At the r2SCAN on HSE06 geometries level, Ti-site Co (CoTi) in anatase titanium(IV) oxide [I41/amd, No. 141] (+1 charge state, spin-1, near-Cs symmetry) (remark: a lower, rearranged state exists) shows a net spin on all the Co atoms of 1.00 electrons, a net spin on all the O atoms of 1.03 electrons and a net spin on all the Ti atoms of -0.03 electrons.
At the DFT-HSE06 level, Co on Hf's site in HfZrO4 [Pc] (polar orthorhombic phase, Hf and Zr in alternate (001) planes, charge -1, spin 2, about C1 symmetry) shows a net spin on all the Co atoms of 3.20 electrons, a net spin on all the Hf atoms of 0.01 electrons, a net spin on all the O atoms of 0.78 electrons and a net spin on all the Zr atoms of 0.01 electrons.